When the band of the Si-O stretch of O bonded to Ru and Si (mixed with the Si-O stretch of OH bonded to Si; one mode per cell) at the reacting site before the step O-H* + O-Ru(EtCp)* → (O)2Ru* + EtCpH (earlier: Ru(EtCp)(dmpd) binds at O-H and loses dmpd as Hdmpd; dmpd = 2,4-dimethylpentadienyl) on amorphous SiO$_2$ with 4.1 OH/nm² (simulation cell of 1.5 nm²) is calculated with rev-vdW-DF2 (remark: not checked against measurements; one small patch, and a learned potential made the glass), the infrared intensity (per cell, field normal to the surface) is 7.1 km/mol.